DFT results

formula, space group, system, method, result
lanthanum lutetium oxide, Pnma, (100) facet, "band alignment (HSE06, as a correction to r2SCAN)", HSE06 conduction band offset relative to InP 4.10 eV; HSE06 valence band offset (hole barrier) from InP 0.90 eV; minimum carrier injection barrier from InP at the lowest-energy surface in HSE06 0.90 eV
ThHfO4, P2/c, "(11-1) facet, against: InP", "band alignment (HSE06, as a correction to r2SCAN)", HSE06 conduction band offset relative to InP 2.90 eV; HSE06 valence band offset (hole barrier) from InP 2.09 eV; minimum carrier injection barrier from InP at the lowest-energy surface in HSE06 2.09 eV
Na2SrTeI2, Ibam, "(110) facet, against: InP", "band alignment (HSE06, as a correction to r2SCAN+rVV10)", "HSE06 conduction band offset relative to InP 2.51 eV; HSE06 valence band offset (hole barrier) from InP -0.31 eV; barrier height min(Φ_e, Φ_h) from InP at the HSE06 level -0.31 eV"